DFT results

- C12H18O4 (P-1): r²SCAN+rVV10 electron density of states mass 19 m_e, effective density of conduction states at 300 K 2e+21 per cm³, distance to the next conduction band 0.22 eV, hole mass 23 m_e, hole density of states mass 14 m_e, effective density of valence states at 300 K 1.3e+21 per cm³
- Ag2F6HgTl2 (C2/m): r²SCAN electron density of states mass 1.0 m_e, effective density of conduction states at 300 K 2.6e+19 per cm³, distance to the next conduction band 1.14 eV, hole mass 2.0 m_e, hole density of states mass 4.8 m_e, effective density of valence states at 300 K 2.6e+20 per cm³
- GeLi2Mn3O8 (C2/m): r²SCAN+U electron density of states mass 0.91 m_e, effective density of conduction states at 300 K 2.2e+19 per cm³, distance to the next conduction band of its spin 0.45 eV, distance to the conduction bottom of the other spin 0.42 eV, hole mass 2.4 m_e, hole density of states mass 4.2 m_e
- Br4GaK2Na (P2/m): r²SCAN+rVV10 electron density of states mass 0.76 m_e, effective density of conduction states at 300 K 1.7e+19 per cm³, distance to the next conduction band 0.90 eV, hole mass 3.2 m_e, hole density of states mass 6.1 m_e, effective density of valence states at 300 K 3.7e+20 per cm³
- Cs3Cu5O4 (P21/c): r²SCAN electron density of states mass 1.5 m_e, effective density of conduction states at 300 K 4.6e+19 per cm³, distance to the next conduction band 0.00 eV, hole mass 6.7 m_e, hole density of states mass 8.2 m_e, effective density of valence states at 300 K 5.9e+20 per cm³
- LaPdF6 (P-1): r²SCAN electron density of states mass 10 m_e, effective density of conduction states at 300 K 8.3e+20 per cm³, distance to the next conduction band of its spin 0.00 eV, hole mass 23 m_e, hole density of states mass 15 m_e, effective density of valence states at 300 K 1.5e+21 per cm³
- Cl5HgMnRb (C2/c): r²SCAN+U+rVV10 electron density of states mass 0.73 m_e, effective density of conduction states at 300 K 1.6e+19 per cm³, distance to the next conduction band of its spin 0.31 eV, hole mass 3.1 m_e, hole density of states mass 3.7 m_e, effective density of valence states at 300 K 1.8e+20 per cm³
- La4O4Te3 (Amm2): r²SCAN electron density of states mass 0.84 m_e, effective density of conduction states at 300 K 1.9e+19 per cm³, distance to the next conduction band 0.78 eV, hole mass 0.32 m_e, hole density of states mass 3.6 m_e, effective density of valence states at 300 K 1.7e+20 per cm³
- CrMnO6Y (P-31c): r²SCAN+U electron density of states mass 6.9 m_e, effective density of conduction states at 300 K 4.6e+20 per cm³, distance to the next conduction band of its spin 0.00 eV, distance to the conduction bottom of the other spin 1.28 eV, hole mass 5.0 m_e, hole density of states mass 8.7 m_e
- Cs3O8P2Tm (P-3m1): r²SCAN electron density of states mass 0.50 m_e, effective density of conduction states at 300 K 9e+18 per cm³, distance to the next conduction band 0.52 eV, hole mass 5.5 m_e, hole density of states mass 12 m_e, effective density of valence states at 300 K 1.1e+21 per cm³
- Cl12K4RhSb (P4/mmm): r²SCAN+rVV10 electron density of states mass 0.93 m_e, effective density of conduction states at 300 K 2.3e+19 per cm³, distance to the next conduction band 1.91 eV, hole mass 2.7 m_e, hole density of states mass 3.9 m_e, effective density of valence states at 300 K 1.9e+20 per cm³
- MnRb3S8Sc3 (R-3m): r²SCAN+rVV10 electron density of states mass 1.4 m_e, effective density of conduction states at 300 K 4.1e+19 per cm³, distance to the next conduction band of its spin 0.27 eV, hole mass 0.79 m_e, hole density of states mass 2.0 m_e, effective density of valence states at 300 K 6.9e+19 per cm³
- AsCeRh (Pnma): r²SCAN electron density of states mass 8.7 m_e, effective density of conduction states at 300 K 6.5e+20 per cm³, distance to the next conduction band of its spin 0.00 eV, hole mass 2.1 m_e, hole density of states mass 3.7 m_e, effective density of valence states at 300 K 1.8e+20 per cm³
- Mg4MnN4 (P-1): r²SCAN electron density of states mass 3.2 m_e, effective density of conduction states at 300 K 1.4e+20 per cm³, distance to the next conduction band of its spin 0.23 eV, hole mass 1.6 m_e, hole density of states mass 4.0 m_e, effective density of valence states at 300 K 2e+20 per cm³
- monoclinic O4SiSm2Te: r²SCAN electron density of states mass 2.5 m_e, effective density of conduction states at 300 K 1e+20 per cm³, distance to the next conduction band 0.44 eV, hole mass 0.75 m_e, hole density of states mass 1.7 m_e, effective density of valence states at 300 K 5.6e+19 per cm³
- Ce2ThS5 (Pnma): r²SCAN electron density of states mass 0.87 m_e, effective density of conduction states at 300 K 2e+19 per cm³, distance to the next conduction band of its spin 0.08 eV, distance to the conduction bottom of the other spin 0.29 eV, hole mass 24 m_e, hole density of states mass 8.2 m_e
- tetragonal sodium niobate (P4/mbm): r²SCAN electron density of states mass 1.6 m_e, effective density of conduction states at 300 K 5.2e+19 per cm³, distance to the next conduction band 0.00 eV, hole mass 1.8 m_e, hole density of states mass 4.8 m_e, effective density of valence states at 300 K 2.6e+20 per cm³
- Ba3V4(PO4)6 (P21): r²SCAN+U electron density of states mass 8.3 m_e, effective density of conduction states at 300 K 6e+20 per cm³, distance to the next conduction band of its spin 0.00 eV, distance to the conduction bottom of the other spin 1.26 eV, hole mass 31 m_e, hole density of states mass 9.0 m_e
- Br7Ca2Cs3 (I4/mmm): r²SCAN+rVV10 electron density of states mass 0.39 m_e, effective density of conduction states at 300 K 6.2e+18 per cm³, distance to the next conduction band 0.11 eV, hole mass 4.8 m_e, hole density of states mass 7.2 m_e, effective density of valence states at 300 K 4.8e+20 per cm³
- Er2K2NpSe6 (C2/m): r²SCAN+rVV10 electron density of states mass 7.1 m_e, effective density of conduction states at 300 K 4.7e+20 per cm³, distance to the next conduction band of its spin 0.00 eV, hole mass 5.1 m_e, hole density of states mass 8.2 m_e, effective density of valence states at 300 K 5.9e+20 per cm³
- Cs2Se2TeV (C2/m): r²SCAN+rVV10 electron density of states mass 3.0 m_e, effective density of conduction states at 300 K 1.3e+20 per cm³, distance to the next conduction band of its spin 0.04 eV, hole mass 7.5 m_e, hole density of states mass 7.8 m_e, effective density of valence states at 300 K 5.5e+20 per cm³
- KMoNaO4 (P2_1/m): r²SCAN electron density of states mass 4.9 m_e, effective density of conduction states at 300 K 2.7e+20 per cm³, distance to the next conduction band 0.00 eV, hole mass 6.6 m_e, hole density of states mass 12 m_e, effective density of valence states at 300 K 1.1e+21 per cm³
- Li3NaS6Zr2 (C2/m): r²SCAN electron density of states mass 1.2 m_e, effective density of conduction states at 300 K 3.1e+19 per cm³, distance to the next conduction band 0.30 eV, hole mass 1.7 m_e, hole density of states mass 5.2 m_e, effective density of valence states at 300 K 3e+20 per cm³
- BaCaFeSe3 (Cmcm): r²SCAN+rVV10 electron density of states mass 10 m_e, effective density of conduction states at 300 K 8.3e+20 per cm³, distance to the next conduction band of its spin 0.00 eV, hole mass 3.9 m_e, hole density of states mass 4.3 m_e, effective density of valence states at 300 K 2.2e+20 per cm³